Meep, on r2SCAN+U with the gap of VASP's G0W0 from r2SCAN predicts that Cd2Mn3O8 (C2/m) (gap: G0W0, wavelength: 365, period: 100, width: 30, height: 150) has a wire-grid extinction ratio at 365 nm of 2.2 dB and a wire-grid transmittance at 365 nm of 93 %.
Meep, on r2SCAN+rVV10 gives CaPdSn (Pnma) a wire-grid extinction ratio at 365 nm of 19.1 dB and a wire-grid transmittance at 365 nm of 63 %.